crystal & symmetry & system & method & energy released on CO$_2$ uptake [eV per molecule] & first-step gravimetric CO$_2$ capacity [%] & energy released on H$_2$O uptake [eV per molecule] & first-step gravimetric H$_2$O capacity [%] \\
\hline
PbNiO$_3$ & R3c, rhombohedral & species: CO2 H2O & r²SCAN & 0.95 & 7 & 0.71 & 2.9 \\